Within r2SCAN meta-GGA, Ni2CoS6 (space group Pbca) is found to have an enthalpy of formation of -0.4 eV per atom.

CuSc2O6Te (space group Pc, no. 7) was studied in r2SCAN+rVV10, where its enthalpy of formation equals -2.4 eV per atom.

Within r2SCAN+rVV10, NbSeO4 (space group P-1, no. 2) is found to have an enthalpy of formation of -1.9 eV per atom.

TiW6O2N10 (space group C2/m) was studied in HSE06 hybrid DFT, where its enthalpy of formation equals -0.7 eV per atom.

Within r2SCAN+rVV10, W2TiCoS6 (space group Pmmn, no. 59) is found to have an enthalpy of formation of -1.0 eV per atom.

Within r2SCAN+rVV10, AgSbSe (space group Pnma, no. 62) is found to have an enthalpy of formation of -0.1 eV per atom.

WTaCaC (space group P63mc, no. 186) was studied in r2SCAN meta-GGA, where its enthalpy of formation equals 0.2 eV per atom.

Within r2SCAN+rVV10, In3SbS4 (space group R-3m, no. 166) is found to have an enthalpy of formation of -0.4 eV per atom.

TiZnBa3N4 (space group Pnna, no. 52) (non-spin-polarized) was studied in r2SCAN meta-GGA, where its enthalpy of formation equals -1.0 eV per atom.

RhAlGaFeO6 (space group P3m1, no. 156) was studied in r2SCAN+U, where its enthalpy of formation equals -2.0 eV per atom.

Si2Bi2Se (space group P2/m, no. 10) was studied in r2SCAN+rVV10, where its enthalpy of formation equals -0.1 eV per atom.

Within r2SCAN meta-GGA, Lu2CaSrO5 (space group Pbam, no. 55) is found to have an enthalpy of formation of -3.5 eV per atom.